According to r2SCAN+rVV10, P-3m1 MgI2(0001) deposited on R-3m RbSmSe2(0001) has a W_sep of 0.151 J/m2, a shortest distance across the interface of 3.84 Å and an interface dipole Δ of 0.723 eV.
According to r2SCAN+rVV10 with HSE06 band edges, the Pnma MoO3(100)/Ibam SiSe2(010) interface has a VBM of the film relative to the substrate of -2.19 eV and a CBM of the film relative to the substrate of -1.65 eV.